{"formula": "hydroxylated monoclinic HfO2(-111), with 2.3 terminal OH and 2.3 bridging OH per nm²", "case": "surface O atom (bonded to Hf, and to Hf of the adsorbate; level with the adsorbate-free surface's top heavy atom) beside the adsorbed product of the step O-H* + O-Hf(NEtMe)3* → (O)2Hf(NEtMe)2* + HNEtMe (earlier: Hf(NEtMe)4 binds at O-H and loses NEtMe as HNEtMe), coverage 0.76 per nm²", "xc": "r2SCAN+rVV10", "remark": "the product may have lower forms", "bond length O-Hf [Å]": 2.02, "bond length O-Hf (to the adsorbate) [Å]": 1.90}